Calculated properties

Formula  Method  Shortest film–substrate distance [Å]  Interfacial dipole [eV]
ScB2 (0001) [P6/mmm] grown on SrN2O6 (111) [Pa-3]  r2SCAN+rVV10  1.91  -1.35
MoO2 (100) [P42/mnm] grown on GeSb2Te4 (0001) [R-3m], coincidence cell 2  r2SCAN+rVV10  3.03  0.574